formula & system & method & remark & result \\
\hline
bare Ta(110) surface & reaction Cl* + SiH3* → SiH3Cl (ligand's removal by a reducing agent's fragment; following SiH3Cl → SiH3* + Cl*; the grafted Si is bonded to four Ta of the surface), 1.23 nm² supercell & r2SCAN+rVV10 & not checked against measurements; no saddle was found & activation barrier 4.18 eV \\
reaction Zr(CH3)2Cp2* → Zr(CH3)2(Cp)* + (Cp)* on Si-terminated ZrSi2(021) (axes c < a < b) & - & RPBE//rev-vdW-DF2 & this method puts whole depositions too far uphill & reaction energy (each species adsorbed separately) 0.25 eV \\